BaMg2Ir2 in P4/mmm, No. 123 by GGA-PBEsol -> magnetic moment 0.00 μB/atom
Mg6CdIn in P-6m2, No. 187 by r²SCAN -> magnetic moment 0.00 μB/atom
TlPt2S3 in P63mc by r²SCAN+rVV10 -> magnetic moment 0.00 μB/atom
Ba2HfGeO6 in Fm-3m, No. 225 by r²SCAN -> magnetic moment 0.00 μB/atom
TlPbLuF6 in F-43m by r²SCAN -> magnetic moment 0.00 μB/atom
La4O4Se3 in Amm2, No. 38 by r²SCAN -> magnetic moment 0.00 μB/atom
CuBS2 in I-42d, No. 122 by r²SCAN -> magnetic moment 0.00 μB/atom
LiGe2S in P-3m1, No. 164 by HSE -> magnetic moment 0.00 μB/atom
SrMg2Ag3 in P6/mmm, No. 191 by r²SCAN -> magnetic moment 0.00 μB/atom
Na3LiGa4Te8 in P-4, No. 81 by r²SCAN+rVV10 -> magnetic moment 0.00 μB/atom
NaSbF6 in Fm-3m, No. 225 by r²SCAN+rVV10 -> magnetic moment 0.00 μB/atom
cubic Laves phase TiCr2 by r²SCAN -> magnetic moment 0.00 μB/atom
CuCoO2 in P63/mmc, No. 194 by r²SCAN+U -> magnetic moment 0.00 μB/atom
B1 ScAs by r²SCAN+rVV10 -> magnetic moment 0.00 μB/atom
Th3ScPb3Bi in P3m1, No. 156 by r²SCAN -> magnetic moment 0.00 μB/atom
BaSb2S4 in C2/m, No. 12 by r²SCAN+rVV10 -> magnetic moment 0.00 μB/atom
SbOI in C2/m, No. 12 by r²SCAN+rVV10 -> magnetic moment 0.00 μB/atom
Ca2CuZn2P3 in P63/mmc, No. 194 by r²SCAN+rVV10 -> magnetic moment 0.00 μB/atom
G-phase Nb6Ni16Ge7 by r²SCAN -> magnetic moment 0.00 μB/atom
Ta4NiSi in P4/nbm, No. 125 by DFT-LDA -> magnetic moment 0.00 μB/atom
CaCdO2 in R-3m by r²SCAN -> magnetic moment 0.00 μB/atom
RbSbB6O12 in P213, No. 198 by r²SCAN+rVV10 -> magnetic moment 0.00 μB/atom
La4Th in I4/mmm, No. 139 by r²SCAN+rVV10 -> magnetic moment 0.00 μB/atom
K3BaSbTe in P-6m2, No. 187 by r²SCAN+rVV10 -> magnetic moment 0.00 μB/atom
K2LiVO4 in C2/m, No. 12 by r²SCAN -> magnetic moment 0.00 μB/atom
Sc4AgC2I in R-3m by r²SCAN+rVV10 -> magnetic moment 0.10 μB/atom
Na3Tl2 in R-3m by r²SCAN -> magnetic moment 0.00 μB/atom
TiBr2Cl4 in P1, No. 1 by r²SCAN+rVV10 -> magnetic moment 0.00 μB/atom
Ba2Hg2InSn in P-6m2, No. 187 by r²SCAN -> magnetic moment 0.13 μB/atom
ordered Rb0.5Li0.5I in Pna21, No. 33 by r²SCAN -> magnetic moment 0.00 μB/atom
Y3Sc3ReTe2 in P-62m, No. 189 by r²SCAN -> magnetic moment 0.00 μB/atom
GeO2 in Pna21 by r²SCAN+rVV10 -> magnetic moment 0.00 μB/atom